First-principles data

alpha-quartz SiO2 in P3221, Pb on Si's site, charge +1, spin 1/2, about C1 symmetry, nucleus: O with 2 Si at 1.59 to 1.64 Å, 2.54 Å from the atom with the most spin by HSE06 (remark: HSE06, which gave the structure, may spread the hole too far) => ¹⁷O principal hyperfine coupling constant (smallest in magnitude) 2.81 MHz, ¹⁷O A-tensor eigenvalue of intermediate magnitude 3.15 MHz, ¹⁷O HFC principal value Aii (greatest in magnitude) -32.8 MHz, core-polarisation term of the isotropic ¹⁷O HFCC 9.72 MHz
monoclinic HfO₂, Cr-on-Hf substitution (Cr_Hf), charge -2, spin 2, about C1 symmetry, nucleus: O with 3 Hf at 2.05 to 2.13 Å, 3.31 Å from the atom with the most spin by HSE06 => ¹⁷O principal hyperfine coupling constant (smallest in magnitude) -0.64 MHz, ¹⁷O A-tensor eigenvalue of intermediate magnitude -0.66 MHz, ¹⁷O HFC principal value Aii (greatest in magnitude) -2.21 MHz, core-polarisation term of the isotropic ¹⁷O HFCC 0.20 MHz